{"formula": "Cs2SiS3", "sg": "C2/m, No. 12", "xc": "r²SCAN+rVV10", "calculated E_g [eV]": 3.39}
{"formula": "S-bridged dimer HO–Si–S–Si(O)(O)–NH2 (strain ε = +0.5%)", "xc": "VASP (PBE, half hole)", "ΔE_B(O 1s) [eV]": -0.81, "Si 2p XPS shift of the right-hand atom [eV]": 3.60}
{"formula": "Th2Ru2In", "sg": "P4/mbm, No. 127", "xc": "r²SCAN", "density [g cm⁻³]": 11.58, "formation energy with respect to competing phases [meV atom⁻¹]": 81, "atomisation energy per atom [eV/atom]": 5.86, "DOS at E_F [per eV per atom]": 0.83}
{"formula": "LiPbCl3", "sg": "R3c, No. 161", "xc": "DD-RSH-CAM with spin-orbit coupling", "calculated E_g [eV]": 5.43}